{"compound": "TiC", "space_group": "Fm-3m", "system": "V_C–S complex", "method": "r2SCAN", "remark": "not checked against measurements; the lowest interstitial has a host atom off its site, which may take a high barrier to reach; in the undisturbed crystal it would dissolve less, bind to vacancies much more strongly and perhaps move faster", "log10 of the vacancy concentration per host atom required to trap 50% of the S at 100 °C": -55.7, "log10 of the vacancy concentration per host atom required to trap 50% of the S at 400 °C": -30.3, "log10 of the vacancy concentration per host atom required to trap 50% of the S at 800 °C": -18.5}